{"formula": "ZnMn₄S₂Te₃", "sg": "R3m, no. 160", "case": "on the lattice of ZnCd4S2Te3", "xc": "r2SCAN meta-GGA", "magnetization M [μ_B/atom]": 2.00}
{"formula": "AgNi₂AlO₄", "sg": "I-42m, no. 121", "xc": "HLE16", "magnetization M [μ_B/atom]": 0.50}
{"formula": "LaPdMnGe₂", "sg": "I-4m2, no. 119", "xc": "DFT-LDA", "magnetization M [μ_B/atom]": 0.73}
{"formula": "AlCoIrNi", "sg": "Pmmm", "xc": "GGA-PBEsol", "magnetization M [μ_B/atom]": 0.37}
{"formula": "NaDyS₂", "sg": "R-3m, no. 166", "xc": "LDA+U", "magnetization M [μ_B/atom]": 1.25}
{"formula": "L12 FePd3", "sg": "Pm-3m", "case": "+1.5% biaxial strain in the (110) plane", "measured": "unstrained FePd3 (Cu3Au type (L1_2), Pm-3m): saturation moment per atom 0.975 μB", "xc": "r2SCAN meta-GGA", "magnetization M [μ_B/atom]": 1.10}
{"formula": "GdSiO", "sg": "C2/m, no. 12", "case": "+2% uniaxial strain along [11-20], other dimensions held", "xc": "r²SCANh", "magnetization M [μ_B/atom]": 0.00}
{"formula": "Li2ReCl6", "sg": "R-3", "xc": "r²SCAN+D3(BJ)", "magnetization M [μ_B/atom]": 0.33}